Simulation summary

clean α-Al2O3(0001), surface Al atom (bonded to 3 O, and to Se of the adsorbate; 0.3 Å above the adsorbate-free surface's top heavy atom) beside intact adsorbed H2Se, coverage 0.73 per nm² by PBEsol ΔSCF on r2SCAN+rVV10 geometries (remark: its lab check passed, but had no case like this; its calibration, in a metal, may not carry over; at best metastable, as a reacted form is lower) -> core-level Al 2p3/2 binding energy (from the vacuum level of the adsorbate-free surface, calibrated to one measured line) 78.42 eV